cubic SnAgPdHf [No. 216], constrained to the HfPdAgAl lattice by HSE (remark: without LO-TO splitting) → maximum zone-center phonon frequency (no LO-TO splitting) 164 cm⁻¹
orthorhombic Tl3H2F [No. 71], under 1.5 GPa pressure by GGA-PBEsol (remark: without LO-TO splitting) → maximum zone-center phonon frequency (no LO-TO splitting) 608 cm⁻¹
monoclinic SrAl4O7 (strontium dialuminate) [No. 15] by GGA-PBEsol (remark: without LO-TO splitting) → maximum zone-center phonon frequency (no LO-TO splitting) 936 cm⁻¹
cubic Ir7Fe [No. 225] by GGA-PBEsol (remark: not the ground state; without LO-TO splitting) → maximum zone-center phonon frequency (no LO-TO splitting) 215 cm⁻¹
orthorhombic TlAl2Ir3Mn3Ta3 [No. 44], ε_biax = -1.5% in the (001) plane by r²SCAN (remark: without LO-TO splitting) → maximum zone-center phonon frequency (no LO-TO splitting) 338 cm⁻¹
CaAuZn2Si [I4mm], -2.4% uniaxial strain along [100] by GGA-PBEsol (remark: without LO-TO splitting) → maximum zone-center phonon frequency (no LO-TO splitting) 342 cm⁻¹
rhombohedral SrCsP [No. 166] by GGA-PBEsol (remark: without LO-TO splitting) → maximum zone-center phonon frequency (no LO-TO splitting) 224 cm⁻¹
tetragonal SnCd2SiAs4 [No. 121] by GGA-PBEsol (remark: without LO-TO splitting) → maximum zone-center phonon frequency (no LO-TO splitting) 384 cm⁻¹